With rMS-RPBEl, we obtain for a neutral Si-on-Sn antisite in Zr5Sn3Si (P63/mcm) (36-atom cell, from the pure elements) (remark: doubtful: it includes the strain energy of another functional's geometry) a formation energy of 0.1 eV. With MACE-MPA-0 (machine-learned potential), we obtain for a neutral Y_i center in Ga4CuPt3Y2 (P-4m2) (pure-element reservoirs, 30-atom supercell) a formation energy of 1.3 eV. Calculations on a neutral As_Sn center in Sn2Cd2AsSb3 (C2) (pure-element reservoirs, 32-atom supercell) with SG4 (remark: doubtful: it includes the strain energy of another functional's geometry) yield a formation energy of 1.0 eV. With r2SCAN, we obtain for a neutral Ga_i center in Al2Ga2In3As7 (P1) (pure-element reservoirs, 28-atom supercell) (remark: doubtful) a formation energy of 3.0 eV. With MACE-MPA-0 (machine-learned potential), we obtain for a neutral Te_S center (next to 3 Hf) in ZrHf2S4Te2 (P-3m1) (pure-element reservoirs, 36-atom supercell) (remark: doubtful: it includes the strain energy of another functional's geometry) a formation energy of 1.4 eV. Calculations on a neutral V_Al center (site 1 of 3) in Al3InAs4 (I212121) (pure-element reservoirs, 32-atom supercell) with PBEsol yield a formation energy of 3.7 eV. With SevenNet-0 (machine-learned potential), we obtain for a neutral V_Ca center in Al2Zn4Ca (I4/mmm) (pure-element reservoirs, 28-atom supercell) a formation energy of 1.8 eV. Calculations on a neutral V_In center (site 2 of 3) in InScN2 (P4mm) (pure-element reservoirs, 48-atom supercell) with PET-OMat-S (machine-learned potential) yield a formation energy of 3.6 eV. Calculations on a neutral B_i center in RhRuBaP2 (I-4m2) (pure-element reservoirs, 25-atom supercell) with r2SCAN+SOC (remark: doubtful: it includes the strain energy of another functional's geometry) yield a formation energy of 1.1 eV. Calculations on a neutral Si vacancy (4-fold site) in Sr2Au4InSi3 (P-4m2) (30-atom cell, from the pure elements) with r2SCAN yield a formation energy of 0.2 eV. With SevenNet-l3i5+D3(BJ) (machine-learned potential), we obtain for a neutral Cu_i center in CuKS (P63/mmc) (pure-element reservoirs, 24-atom supercell) a formation energy of 2.3 eV. With HSE06, we obtain for a neutral V_Ta center in NiTa (P4/mmm) (in the nickel-rich limit, using a cell of 32 atoms) (remark: doubtful: it includes the strain energy of another functional's geometry) a formation energy of 1.7 eV. Calculations on a neutral As_Ga center (site 2 of 4) in Ga8PAs7 (Fmm2) (pure-element reservoirs, 32-atom supercell) with rSCAN (remark: doubtful: it includes the strain energy of another functional's geometry) yield a formation energy of 2.5 eV. Calculations on a neutral Mn_Ni center (site 2 of 2) in Ni3Mn (I4/mmm) (in the manganese-rich limit, using a cell of 32 atoms) with MS1 (remark: not the ground state; doubtful: it includes the strain energy of another functional's geometry) yield a formation energy of -0.1 eV. Calculations on a neutral S_Pb center (site 1 of 7) in Pb7SSe2Te4 (P1) (pure-element reservoirs, 28-atom supercell) with HSE06 (remark: doubtful: it includes the strain energy of another functional's geometry) yield a formation energy of 2.2 eV. With PET-OMat-S+D3(BJ) (machine-learned potential), we obtain for a neutral Sn-on-S antisite (4-fold site) in CaSn2S4 (Ama2) (28-atom cell, from the pure elements) a formation energy of 2.5 eV. With r2SCAN, we obtain for a neutral V_Be center (4-fold site) in Be4NaAs3 (R-3m) (pure-element reservoirs, 32-atom supercell) (remark: doubtful) a formation energy of 0.4 eV. Calculations on a neutral Ni vacancy (4-fold site) in NiSiO3 (C2/c) (40-atom cell, from the pure elements) with r2SCAN+rVV10 (remark: doubtful: it includes the strain energy of another functional's geometry) yield a formation energy of 3.9 eV. With r2SCAN, we obtain for a neutral Ag_Pd center in AgAu3Pd3 (P63/m) (pure-element reservoirs, 28-atom supercell) a formation energy of -0.2 eV. With mBEEF, we obtain for a neutral V_Ag center in silver gallium telluride (P-4m2) (pure-element reservoirs, 32-atom supercell) (remark: doubtful: it includes the strain energy of another functional's geometry) a formation energy of 0.6 eV. With SOGGA11, we obtain for a neutral Ge_Ga center (site 2 of 3) in Ga3Ba4Ge (Pmm2) (pure-element reservoirs, 32-atom supercell) (remark: doubtful: it includes the strain energy of another functional's geometry) a formation energy of -0.6 eV. With PET-OMAD-S (machine-learned potential), we obtain for a neutral Rh-on-Pt antisite in ScRhPtZn (F-43m) (32-atom cell, from the pure elements) a formation energy of 0.3 eV. With r2SCAN+D3(BJ), we obtain for a neutral Pd-on-Te antisite (3-fold site) in Pd2Te3 (R-3m) (35-atom cell, Pd-rich) a formation energy of 0.2 eV. With HSE06, we obtain for a neutral Sn-on-La antisite (next to 1 P, 2 Sn and 3 Te) in La4SnPTe2 (P2/m) (32-atom cell, from the pure elements) (remark: doubtful: it includes the strain energy of another functional's geometry) a formation energy of 3.0 eV. Calculations on a neutral Au-on-Ag antisite (next to 7 Ag, 2 Au and 2 Sn) in Au3Ag7Sn (P3m1) (33-atom cell, from the pure elements) with HSE06 (remark: doubtful: it includes the strain energy of another functional's geometry) yield a formation energy of -0.1 eV. With HSE06, we obtain for a neutral Ti vacancy in Ti2Te (I4/mmm) (27-atom cell, Ti-rich) (remark: doubtful: it includes the strain energy of another functional's geometry) a formation energy of 0.9 eV. With PBEsol, we obtain for a neutral Y_Zr center in Mo4ZrY (F-43m) (pure-element reservoirs, 24-atom supercell) a formation energy of 0.7 eV. With PET-MAD-S 1.6 (machine-learned potential), we obtain for a neutral Nb_Al center in Al4Nb2Y (I4/mmm) (pure-element reservoirs, 28-atom supercell) a formation energy of 1.5 eV. With MACE-MPA-0 (machine-learned potential), we obtain for a neutral V_W center (next to 2 Se, 4 Te and 2 W) in a sheet of W2SeTe3 (pure-element reservoirs, 36-atom supercell) a formation energy of 1.8 eV. With HSE06, we obtain for a neutral Cu_i center in SrBaTe2 (R-3m) (pure-element reservoirs, 28-atom supercell) (remark: doubtful: it includes the strain energy of another functional's geometry) a formation energy of 1.6 eV. With PBEsol, we obtain for a neutral Ge vacancy (3-fold site) in Ge2Si5C5 (P3m1) (48-atom cell, from the pure elements) a formation energy of 5.6 eV. Calculations on a neutral Mg vacancy (12-fold site) in BaMg2 (P63/mmc) (36-atom cell, Ba-rich) with r2SCAN yield a formation energy of 0.7 eV.